Simulation summary

* HfGe2F8 in C2/m, monoclinic: r2SCAN+rVV10 density 4.80 g cm⁻³, energy above the convex hull of competing phases 76 meV/atom, atomization energy per atom 5.00 eV per atom
* Bi4CdSe7 (bismuth cadmium selenide) in P-3m1, trigonal: r2SCAN+rVV10 density 7.44 g cm⁻³, energy above the convex hull of competing phases 4 meV/atom, atomization energy per atom 3.02 eV per atom
* Hf2Ti3C4 (hafnium titanium carbide) in C2/m, monoclinic: DFT (r2SCAN) density 8.26 g cm⁻³, energy above the convex hull of competing phases 51 meV/atom, atomization energy per atom 7.30 eV per atom, density of states at the Fermi energy 0.25 per eV per atom
* CuFe8Ga7Te8O48 in P312, trigonal: hybrid DFT (HSE06) density 6.12 g cm⁻³, energy above the convex hull of competing phases 82 meV/atom